Calculated properties

clean (110)-oriented GaSb surface, reaction PH3(g) → PH2* + H* (dissociative adsorption; PH2 goes to the Ga atom and H to the Sb atom) at two bonded surface atoms (bare Ga and bare Sb), 1.58 nm² supercell | ωB97M-V//r2SCAN+rVV10 (remark: not checked against measurements) | adsorption energy before reaction (negative if bound): -0.78 eV | E(product) − E(separated reactants): -0.05 eV | ΔE_rxn from the separated reactants to the product, at the most favourable site found: -0.44 eV
diamond cubic Si (Fd-3m), Au on Si's site next to interstitial H, in its lowest form at each charge | hybrid DFT (HSE06) (remark: the spin is unsure) | lowest eigenvalue of the elastic dipole tensor in charge state 0 (positive for lattice expansion): 0.7 eV | middle principal value of the elastic dipole tensor Pij at q = 0 (positive = expands the crystal): 1.9 eV | largest eigenvalue of the defect force-dipole tensor at charge 0 (positive when the defect expands the lattice): 9.6 eV
α-aluminum oxide (R-3c, #167), Mg–Zn defect pair (MgAl–ZnAl), charge -1, spin 1/2, about C1 symmetry, nucleus: O with 3 Al at 1.82 to 1.96 Å and 1 Mg at 2.09 Å, 2.73 Å from the atom with the most spin | hybrid DFT (HSE06) (remark: HSE06, which gave the structure, may spread the hole too far) | ¹⁷O Fermi contact term: -7.37 MHz | electron–nuclear dipolar coupling constant T for ¹⁷O (A∥ = A_iso + 2T): -9.89 MHz | Voronoi atomic spin population ρ: 0.056 electrons | PAW-sphere s spin population of the atom: 0.001 electrons | PAW-sphere p spin population of the atom: 0.050 electrons
a-In–Ga–Zn–O with cation ratio In:Ga:Zn = 3:1:2, O atom (neighbours Ga at 1.83 Å (which has 4 O), In at 2.06 Å (6 O), In at 2.13 Å (4 O); 3.26 Å from the defect) at an O vacancy with one H 2.7 Å away (charge 0; as H on metal; the missing O was bonded to 1 In, 1 Ga and 2 Zn; the metals nearest to the vacant site are Ga at 1.7 Å, In at 2.0 Å, Zn at 2.8 Å, Zn at 3.0 Å and Zn at 3.0 Å) | LAK on r2SCAN geometries (remark: a learned potential made the glass; it may ionize in a larger cell; this form is never the stable one in HSE06) | integrated s spin density within the atom's PAW sphere: 0.005 electrons | atomic p spin population (PAW sphere): 0.041 electrons
tetragonal SrTiO3 (I4/mcm), Mg on Ti's site next to interstitial H, charge 0, spin 1/2, about C1 symmetry, nucleus: H with 1 O at 0.97 Å, 1 Mg at 2.00 Å and 2 Sr at 2.43 to 2.44 Å, part of the defect, 2.69 Å from the atom with the most spin | PBEsol on HSE06 geometries (remark: this charge is never the stable one; some of the distortion may be the host's own) | isotropic component of the ¹H hyperfine tensor: 0.04 MHz | axial component b of the ¹H hyperfine tensor (with A∥ = a + 2b): 1.66 MHz | Voronoi atomic spin population ρ: -0.001 electrons
magnesium adatom on aluminum (110) | transition-state theory on RPBE with r2SCAN+rVV10's prefactor (remark: the same calculation in r2SCAN+rVV10 missed its lab check on barriers) | hopping rate per path in the easiest direction at 25 °C: 3.2e+07 s⁻¹ | hopping rate per path in the easiest direction at 100 °C: 3.3e+08 s⁻¹ | hopping rate per path in the easiest direction at 250 °C: 4.8e+09 s⁻¹ | hopping rate per path in the easiest direction at 400 °C: 2.1e+10 s⁻¹
water-solvated [La(C2H5O7P2)(H2O)5] complex, distorted dodecahedral, singlet, ligand bound by 3 phosphoryl O, protonated at alcohol O and phosphoryl O; ligand, in any protonation state: 1-hydroxyethane-1,1-diphosphonate | ωB97M-V/SMD//B3LYP-D4 with no outer waters | lowest Wiberg bond order from La to the ligand's phosphoryl O: 0.28 | greatest La–phosphoryl O bond order (Wiberg) to the ligand: 0.36 | lowest La–OH2 Wiberg bond index: 0.23 | maximum La–OH₂ Wiberg bond index: 0.26
wurtzite AlN with Sr on 25% of the cation sites and Ge on 25% of the cation sites, stress-free, one quasi-random Al24Sr12Ge12N48 cell | r2SCAN+rVV10 | mean Born effective charge of nitrogen at right angles to the c axis: -2.68 e | mean BEC of N along c: -2.74 e
4H-silicon carbide (P63mc, #186), interstitial Pt (Pt_i), 4H polytype, charge +1, spin 1/2, about C1 symmetry, nucleus: C with 4 Si at 1.88 to 1.90 Å, 2.99 Å from the atom with the most spin | hybrid DFT (HSE06) | A_iso(¹³C): 21.7 MHz | dipolar ¹³C hyperfine coupling constant T (A∥ = a_iso + 2T): 3.55 MHz | Voronoi atomic spin population ρ: 0.034 electrons | PAW-sphere s spin population of the atom: 0.004 electrons | PAW-sphere p spin population of the atom: 0.018 electrons
bare Pd(111) surface, ordered monolayer of the carboxylic acid C11H5F17O2 (R-COOH → RCOO* + ½ H2, R = 1H,1H,2H,2H-perfluorodecyl) | BEEF-vdW on rev-vdW-DF2 geometries (remark: not checked against measurements; r2SCAN+rVV10's magnetism here may be an artefact; a small difference, which magnifies errors; at one density or more, without spin, though the layer may be magnetic) | ΔE per added molecule (2.54 → 3.05 molecules/nm², ΔE < 0 favorable): -1.2 eV
HfO2 (monoclinic, P21/c) with anion-site fractions of 1.56% N and 1.56% H, σ = 0, Hf32O62NH supercell | HSE06 on r2SCAN+rVV10 geometries (remark: not checked against measurements) | theoretical energy band gap (counting any defect levels): 5.4 eV
pristine In0.5Ga0.5As(110), O atom (bonded to C, and to Ga of the surface; accepting an H bond from O) of intact adsorbed hexafluoroacetylacetone (enol), coverage 0.69 × 10¹⁴ cm⁻² | HSE06 ΔSCF on r2SCAN+rVV10 geometries (remark: its lab check passed, but had no case like this; the alloy is an ordered stand-in) | O 1s binding energy (referenced to the vacuum level of the adsorbate-free surface, calibrated to one measured line): 536.18 eV
NH-terminated TiN(111) (1 ML of NH on the sites of the next N layer), Al atom (in C4H10AlO; bonded to O and C, and to 2 N of the surface) of the adsorbed product of the step N-H* + AlMe2(OiPr) → N-AlMe(OiPr)* + CH4, coverage 1.08 × 10¹⁴ cm⁻² | r2SCAN on r2SCAN+rVV10 geometries (remark: an idealized termination; the product may have lower forms; the hole is probably overscreened in this small cell) | final-state Bader charge of Al, including the core-hole charge: 2.61 e | screening electrons gained by the adsorbate with the core hole (Bader count, which overstates charge transfer): 0.53
a-In–Ga–Zn–O with cation ratio In:Ga:Zn = 2:3:1, O atom (neighbours Zn at 1.96 Å (which has 4 O), Zn at 2.02 Å (4 O), In at 2.15 Å (5 O), In at 2.20 Å (5 O)), pristine, quenched model 1, 1 eV broadening, energies calibrated against the measured ZnO peak | LAK with a full core hole on r2SCAN geometries (remark: not checked against measurements; a learned potential made the glass) | O K-edge absorption cross section at the 1st of 3 peaks: 0.88 Mb | O K-edge XAS peak cross-section (peak 2 of 3): 0.98 Mb | O K-edge XANES intensity at the top of peak 3 of 3 (as a cross section): 0.49 Mb
PF3(ads) on (Al,Rh)-terminated RhAl(110) with Al(CH3)(ads) already present at 4.0 nm⁻², supercell area of 1.01 nm² | rev-vdW-DF2 | q_Bader(ads): -0.14 e | adsorbate-induced work function change: 0.14 eV | wavenumber of the stiffest harmonic adsorbate mode: 788 1/cm
the reactant complex of the gas-phase abstraction Ir(acac)3 + H → Ir(CH3C(O)CHC(CH2)O)(acac)2 + H2, doublet; acac: acetylacetonate | ωB97M-V//ωB97X-D3(BJ) (remark: not checked against measurements) | ΔH_298 with respect to the isolated reactants: -0.1 kJ mol⁻¹
HfZrO4 (Pc), Al on Zr's site, net spin 1 μB at charge 0 and 0 μB at charge -1 | HSE06 + one-dimensional multiphonon theory (remark: the same atoms are lower as another defect; the host also self-traps holes; from an extrapolated curve; near or past the s-wave limit, so it only shows fast capture; such values missed their lab check badly, and real capture can be far faster) | direct NMP hole capture cross section, 300 K, charge state -1: 1.4e-13 cm² | direct NMP hole capture cross section, 150 K, charge state -1: 2.9e-13 cm² | direct NMP hole capture cross section, 450 K, charge state -1: 8.9e-14 cm² | hole capture coefficient Cp at 300 K by direct multiphonon capture, initial charge state -1: 1e-06 cm³/s | activation energy of the hole capture cross section near 300 K for charge state -1: -0.03 eV
S diffusion along the coincidence interface of Cu(111) with two sheets of graphene, 12:13 coincidence cell, 16.1° rotation, graphene strained -1.5% and -1.5% | RPBE+D4 (remark: the same calculation in r2SCAN missed its lab check; an idealized interface) | sum of migration energy along [-101] and any defect formation energy: 1.24 eV | sum of migration energy along [1-21] and any defect formation energy: 1.24 eV | activation energy in the easiest direction minus the bulk value: -0.82 eV | Qgb − Qv + E_seg (minimum over directions, E_seg < 0 for segregation): -2.27 eV
W2C (ditungsten carbide) (P-31m, #162), In substitutional on W (InW), chemical-potential range limited by precipitation of the pure elements or by vacancies forming spontaneously, without other compounds as competing phases | RPBE on r2SCAN geometries (remark: not checked against measurements) | defect formation energy of dissolved In, W-rich chemical potentials, bulk In reference: 2.86 eV | defect formation energy of dissolved In, C-rich chemical potentials, bulk In reference: 2.81 eV
vacancy-compensated La-doped ZrO2 in the antipolar Pbca structure, 12.5% La on cation sites, 3.12% V_O on O sites, in-plane cell vectors of the polar phase's (001) plane scaled by +2% biaxial strain, own orientation of lowest energy, one special quasi-random Zr28La4O62 cell | r2SCAN+rVV10 | mean La charge state from Bader partitioning, positive for electron loss: 2.16 e | mean Zr charge state from Bader partitioning, positive for electron loss: 2.67 e | mean O charge state from Bader partitioning, positive for electron loss: -1.35 e
amorphous In-Zn-O with In:Zn = 1:5, Zn atom (with a share of the trapped electrons; neighbours O at 1.91 and 2.03 Å; nearest metal Zn at 2.34 Å; 2.6 Å from the defect) at interstitial H (charge -1; as a hydroxyl; nearest metals Zn at 2.3 Å, Zn at 2.3 Å, Zn at 2.6 Å, In at 2.6 Å and In at 2.6 Å) | DFT (r2SCAN) (remark: such values missed their lab check; a learned potential made the glass; metals trap two of the electrons, and in HSE06 such forms are almost never as stable as charge +1) | ⁶⁷Zn NMR quadrupolar coupling parameter C_Q: 44.4 MHz | EFG asymmetry parameter η: 0.42
rutile (titanium dioxide), Os substitutional on Ti (OsTi), total magnetic moment 1 μB for q = +3 and 2 μB for q = +2 | DFT (r2SCAN) (remark: depends on the cell's size) | configuration coordinate displacement ΔQ for the +3/+2 transition: 1.20 amu^½ Å | maximum atomic displacement between charge states +3 and +2: 0.06 Å
In_Ru substitutional defect in amorphous Ru50Zr50, unweighted average over sites | PBEsol on r2SCAN geometries (remark: not checked against measurements; a learned potential made the glass) | E_sub (vs. bulk In and bulk Ru): 0.18 eV
amorphous HfO2 with a surface OH density of 6.7 nm⁻², surface O atom (bonded to H and Hf, and to Si of the adsorbate; 0.1 Å below the adsorbate-free surface's top heavy atom; one of 2 alike) beside intact adsorbed SiI4, coverage 0.84 × 10¹⁴ cm⁻² | PBEsol ΔSCF on r2SCAN+rVV10 geometries (remark: its lab check passed, but had no case like this; one small patch, and a learned potential made the glass; at best metastable, as a reacted form is lower) | O 1s binding energy (referenced to the vacuum level of the adsorbate-free surface, calibrated to one measured line): 536.87 eV | O 1s relative binding energy (substrate line set to zero): 2.35 eV